Formula  Symmetry  Theory  Remark  Lowest optical-branch frequency at the BZ center (negative for an imaginary mode) [1/cm]
AsFeNb  P6̄2m  DFT (LDA)  not the ground state  83.03